gas-phase formation of SiH3SiCl3 and SiH4 from SiHCl3 and Si2H6 by silylation by ωB97X-D3(BJ) -> entropy of activation at 298 K and 1 bar (singlet pathway, from separated reactants) -170.7 J/(mol K), zero-point energy correction to the activation enthalpy from separated reactants (singlet pathway) 8.9 kJ mol⁻¹
abstraction reaction WF5 + H → WF4 + HF in the gas phase by ωB97X-D3(BJ) (remark: spin-contaminated) -> entropy of activation at 298 K and 1 bar (singlet pathway, from separated reactants) -114.7 J/(mol K), zero-point energy correction to the activation enthalpy from separated reactants (singlet pathway) 6.8 kJ mol⁻¹
gas-phase reaction SiCl(CH3)3 + cyclo[OSiH2OSiH2OSiH2] → Si(CH3)3(OSiH2OSiH2OSiH2Cl), second reactant: a molecular model of a siloxane ring of three Si; surface modeled: silica by ωB97X-D3(BJ) -> entropy of activation at 298 K and 1 bar (singlet pathway, from separated reactants) -181.8 J/(mol K), zero-point energy correction to the activation enthalpy from separated reactants (singlet pathway) 5.7 kJ mol⁻¹
gas-phase reaction MoO2Br2 + SiH3OH → MoO2(OSiH3)Br + HBr, second reactant: a molecular model of a lone silanol, in its smallest model; surface modeled: silica by ωB97X-D3(BJ) -> entropy of activation at 298 K and 1 bar (singlet pathway, from separated reactants) -163.2 J/(mol K), zero-point energy correction to the activation enthalpy from separated reactants (singlet pathway) -9.7 kJ mol⁻¹
gas-phase oxidative-addition pathway from RhCl(PF3)2 + CH4 to RhH(CH3)Cl(PF3)2 by ωB97X-D3(BJ) -> entropy of activation at 298 K and 1 bar (singlet pathway, from separated reactants) -137.3 J/(mol K), zero-point energy correction to the activation enthalpy from separated reactants (singlet pathway) -3.3 kJ mol⁻¹
gas-phase reaction MoO2Br2 + SiH(OSiH3)3 → MoO2(Si(OSiH3)3)Br + HBr, second reactant: a molecular model of a hydride; surface modeled: silica by ωB97X-D3(BJ) (remark: another of the model's groups binds in the highest saddle, which may lie too low) -> entropy of activation at 298 K and 1 bar (singlet pathway, from separated reactants) -200.7 J/(mol K), zero-point energy correction to the activation enthalpy from separated reactants (singlet pathway) -4.0 kJ mol⁻¹
gas-phase reaction MoO2Br2 + SiCl(OSiH3)3 → MoO2BrCl + SiBr(OSiH3)3, second reactant: a molecular model of a chloride; surface modeled: silica by ωB97X-D3(BJ) -> entropy of activation at 298 K and 1 bar (singlet pathway, from separated reactants) -239.4 J/(mol K), zero-point energy correction to the activation enthalpy from separated reactants (singlet pathway) 5.0 kJ mol⁻¹
gas-phase oxygen transfer Ru(C2H5)Cp(CO) + N2O → RuO(C2H5)Cp(CO) + N2 by ωB97X-D3(BJ) -> entropy of activation at 298 K and 1 bar (singlet pathway, from separated reactants) -139.4 J/(mol K), zero-point energy correction to the activation enthalpy from separated reactants (singlet pathway) -3.6 kJ mol⁻¹
the gas-phase ligand exchange SnCl4 + SiH3N(CH3)2 → Sn(N(CH3)2)Cl3 + SiH3Cl by ωB97X-D3(BJ) -> entropy of activation at 298 K and 1 bar (singlet pathway, from separated reactants) -193.7 J/(mol K), zero-point energy correction to the activation enthalpy from separated reactants (singlet pathway) 9.1 kJ mol⁻¹
gas-phase reaction Si(CH3)2(N(CH3)2)2 + SiH(OSiH3)3 → SiH(CH3)2(N(CH3)2) + Si(OSiH3)3(N(CH3)2), second reactant: a molecular model of a hydride; surface modeled: silica by ωB97X-D3(BJ) -> entropy of activation at 298 K and 1 bar (singlet pathway, from separated reactants) -233.1 J/(mol K), zero-point energy correction to the activation enthalpy from separated reactants (singlet pathway) 11.9 kJ mol⁻¹
protonolysis reaction WCl6 + HN(CH3)2 → W(N(CH3)2)Cl5 + HCl in the gas phase by ωB97X-D3(BJ) -> entropy of activation at 298 K and 1 bar (singlet pathway, from separated reactants) -171.9 J/(mol K), zero-point energy correction to the activation enthalpy from separated reactants (singlet pathway) 1.1 kJ mol⁻¹
gas-phase addition of H2 to MoO2I2 to form Mo(OH)2I2 by ωB97X-D3(BJ) -> entropy of activation at 298 K and 1 bar (singlet pathway, from separated reactants) -126.7 J/(mol K), zero-point energy correction to the activation enthalpy from separated reactants (singlet pathway) 7.4 kJ mol⁻¹